{"formula": "K4Li2AlGaP4", "sg": "I222", "xc": "HSE06 hybrid DFT", "lattice parameter a [Å]": 6.127, "lattice constant b [Å]": 6.129, "unit cell dimension c [Å]": 14.78, "density [g/cm^3]": 2.339, "mean distance to the closest neighbouring atom [Å]": 2.740, "distance from gallium to the closest atom in its first coordination shell [Å]": 2.438}